At the DFT-PBEsol level, cubic ScLaCuGa in F-43m shows a density of states within about 0.2 eV of the Fermi level of 1.029 states/eV per atom, a mean Fermi velocity of 2.044 10⁵ m/s, a shear modulus (Hill average) of 18.70 GPa, a Young's modulus (Hill average) of 51.55 GPa, an elastic constant C11 of 94.97 GPa and an elastic constant C12 of 58.66 GPa.
According to hybrid DFT (HSE06), LiMgPtBi in F-43m has a lowest optical phonon at the zone centre (negative if imaginary) of 75.14 cm⁻¹.
According to r²SCAN+D3(BJ), monoclinic GeSe<sub>2</sub>O<sub>6</sub> in P2<sub>1</sub>/c has a static dielectric constant of 7.5.
According to SOGGA11, YZrCu2Ga2 in P-6m2 has a density of states within about 0.2 eV of the Fermi level of 0.769 states/eV per atom.
At the DFT-PBEsol level, Co3InN in Pm-3m shows a magnetic moment of 0.52 μB/atom.
According to DFT-PBEsol, K2CdPbO4 in P2/m has an electron effective mass of 0.34 m_e.
According to HISS, Pb2MgSnS4 in Pmm2 (on the lattice of Pb2CdSnS4) has a calculated band gap of 0.27 eV.
At the hybrid DFT (HSE06) level, tetragonal Ni<sub>2</sub>AgZn in P4/mmm shows a lowest optical phonon at the zone centre (negative if imaginary) of 131.5 cm⁻¹.
According to r²SCAN+D3(BJ), hexagonal C<sub>6</sub>N<sub>6</sub>O<sub>3</sub> in P6<sub>3</sub>/m (at 2 GPa) has a volume of 11.6 Å³/atom.
According to TPSS, cubic iron monosilicide in Pm-3m (+3% biaxial strain in the (001) plane) has a density of states within about 0.2 eV of the Fermi level of 0.347 states/eV per atom.
At the PET-MAD-S 1.6 (machine-learned potential) level, tetragonal BaSrBiF in P4/nmm shows a formation energy of -2.19 eV/atom.
According to rev-vdW-DF2, fluorite-type platinum dialuminide (-1.2% uniaxial strain along [111]) (remark: without LO-TO splitting) has a highest zone-center phonon of 293 cm-1.